{"formula": "ZrSnSe2S2", "sg": "P-4", "case": "+2.4% biaxial strain in the (110) plane, other dimensions held", "xc": "GLLB-SC", "electron effective mass [m_e]": 0.63}
{"formula": "GaNF", "sg": "C2/m", "xc": "rVV10", "remark": "doubtful", "electron effective mass [m_e]": 1.60}
{"formula": "C4H20Cl6Ir2O6", "sg": "P-1", "xc": "rVV10", "remark": "doubtful", "electron effective mass [m_e]": 3.51}
{"formula": "K2Ti4O9", "sg": "C2/m, monoclinic", "case": "-2.4% strain applied along the [010] axis", "xc": "PBEsol", "remark": "doubtful: the k-points may have missed a band edge, or a crossing of bands", "electron effective mass [m_e]": 2.23}